- an O vacancy with added S near the interface of Al2O3 on GaN(0001), 0.8 Å into the amorphous Al2O3 from interface 1, the Ga face, (0001), of GaN against Al2O3: HSE06 (remark: one site in one model; a metastable level; includes a wider rearrangement of the stack; this method missed its lab check) ε(+2/+1) − E_VBM, GaN 1.33 eV
- V_O with 2 added H near the a-HfO2/a-SiO2 interface, a-SiO2 side of interface 1, d = 1.5 Å: r2SCAN (remark: one site in one model; a metastable level in HSE06; the same calculation in HSE06 missed its lab check) (+2/+1) charge transition level above the VBM of amorphous HfO2 3.44 eV
- amorphous In-Ga oxide (In:Ga = 3:1), O atom (bonded to 1 In and 2 Ga at 1.84 to 2.12 Å), defect-free, quenched sample 8: HSE06 on r²SCAN geometries (remark: such values missed their lab check; a learned potential made the glass) nuclear quadrupole coupling constant C_Q of ¹⁷O -5.73 MHz
- 4H-SiC(000-1), with one H on each top C atom, after replacing 6.1 H per nm² by I, 0.98 nm² cell: RPBE//r²SCAN+rVV10 (remark: on the hexagonally stacked one of this polytype's two terraces; r2SCAN+rVV10 missed its lab check on level shifts) modification-induced vacuum level shift, measured against the potential deep inside the slab 1.22 eV
- SiOₓ (amorphous, x = 1.75, cell formula Si40O70), one N2 molecule, at one cell's bottleneck, in a ring of 7 Si and 7 O atoms, centred 1.9 Å from the nearest atom of the undisturbed glass, closest contact N to O 2.51 Å: rev-vdW-DF2 on r²SCAN+rVV10 geometries (remark: not checked against measurements; the glass is a bond-switching model) energy barrier for permeation from the gas phase to the highest saddle point on the most favourable path through the glass 1.35 eV, ETS − E_min for diffusion (TS: highest point of the easiest path through the glass, min: lowest-energy site) 1.57 eV
- pristine RuAl (110) facet, C atom (bonded to 2 H, C and Ru, and to Ru of the surface) of intact adsorbed (2,4-dimethylpentadienyl)(ethylcyclopentadienyl)ruthenium, surface coverage 1.00 nm⁻²: r²SCAN on r²SCAN+rVV10 geometries (remark: partly dissociated, with a bond stretched by over 18%) ground-state Bader charge of C -0.32 e, Bader charge on C in the core-hole state, including the charge of the hole -1.16 e, increase in the adsorbate's Bader electron population with the core hole (an overestimate of the charge transfer) 0.85
- amorphous In-Ga-Zn oxide (In:Ga:Zn = 3:2:1), O atom (neighbours Ga at 1.81 Å (which has 4 O), In at 2.14 Å (6 O), In at 2.21 Å (5 O); 3.12 Å from the defect) at an O vacancy (charge 0; the missing O was bonded to 1 In, 1 Ga and 2 Zn; nearest metals Ga at 1.7 Å, Zn at 2.0 Å, In at 2.4 Å, Zn at 2.5 Å and Ga at 3.2 Å): r²SCAN with a full core hole (remark: such values missed their lab check; a learned potential made the glass) change in oxygen K-edge X-ray absorption onset energy from that of the same atom without the defect -0.63 eV, ΔE_centroid (O K-edge XAS, relative to the same atom without the defect) 0.18 eV
- m-zirconia, N–N defect pair (N_{O}–N_{O}), charge -1, spin 1/2, on the O site with 4 Zr at a mean 2.21 Å and the O site with 4 Zr at a mean 2.21 Å, about Ci symmetry, nucleus: Zr with 5 O at 2.07 to 2.30 Å and 2 N at 2.12 to 2.26 Å, 2.12 Å from the atom with the most spin, mean of 2 alike: HSE06 (remark: this charge is never the stable one; the isotropic part is numerically unsure by about 3 MHz; the isotropic part lacks core polarization) smallest-magnitude principal value of the ⁹¹Zr hyperfine tensor 5.13 MHz, intermediate-magnitude principal value of the ⁹¹Zr hyperfine tensor 14.1 MHz, ⁹¹Zr principal hyperfine coupling constant of largest magnitude 14.5 MHz
- GaAs (F-43m), Sn on Ga's site at the Ga core of the 30° Shockley partial, Burgers vector 1/6⟨112⟩, line along ⟨110⟩, glide plane (111), core structure: glide set, with its core atoms paired along the line, one defect per 16.0 Å of line: r2SCAN (remark: this method missed its lab check in Si; includes the potential of a charged line, which depends on the cell) dislocation binding energy for a Fermi level 0.18 eV above the valence band maximum, positive if attractive 0.61 eV, dislocation binding energy for a Fermi level 0.88 eV above the valence band maximum, positive if attractive 0.61 eV
- antiparallel bilayer of CdI2-type ZnBr2 on PtSe2 midway between AbC AcB and AbC BaC stacking, stacking listed bottom to top, anions in uppercase, layers strained to a common in-plane lattice constant: HSE06-D3(BJ) on r²SCAN+rVV10 geometries (remark: not checked against measurements; sensitive to the layer spacing, which this method didn't relax) stacking energy ΔE_stack relative to the AbC AcB registry 19.35 meV per unit cell
- hexagonal cobalt (P6_3/mmc, hexagonal), stretched along [2-1-10], otherwise unconstrained: r2SCAN (remark: past the peak, where the crystal may have given way) true stress at 3.4% tensile strain 3.19 GPa
- Ga2O3 (amorphous), Ga atom (bonded to 6 O at 1.90 to 2.18 Å), pristine structure from quench run 8: HSE06 on r²SCAN geometries (remark: such values missed their lab check; a learned potential made the glass) quadrupole interaction constant C_Q of the ⁷¹Ga nucleus 18.1 MHz